Simulation summary

Calculations on an O atom (bonded to 2 Ga and 1 Zn; 3.43 Å from the defect) at an O vacancy (charge +2; the missing O was bonded to 2 Ga and 1 Zn; nearest metals Ga at 2.3 Å, Ga at 2.8 Å, Zn at 3.4 Å and In at 4.0 Å) in InGaZnO4 (amorphous, low density, 5.24 g/cm³) with HSE06 on r²SCAN geometries (remark: such values missed their lab check; a learned potential made the glass) yield an oxygen-17 quadrupolar coupling C_Q of 3.89 MHz.